Simulation summary

Formula & System & Functional & Remark & Transition level above valence band of amorphous InGaZn4O7 (+1/0) [eV] \\
\hline
vacant O site with NH introduced, near the interface of amorphous HfO$_{2}$ on amorphous InGaZn$_{4}$O$_{7}$ & a-HfO$_{2}$ side of interface 1, d = 0.2 Å & TASK & one site in one model; one charge is only metastable; the glass itself may hold the carrier; the passivant doesn't stay bonded at the defect; the same calculation in HSE06 missed its lab check & -0.30 \\
V_O with 2 added H near the a-Al$_{2}$O$_{3}$/a-InGaZn$_{4}$O$_{7}$ interface & a-InGaZn$_{4}$O$_{7}$ side of interface 1, d = 1.0 Å & TASK & one site in one model; a metastable level in HSE06; the glass itself may hold the carrier; the same calculation in HSE06 missed its lab check & 0.23 \\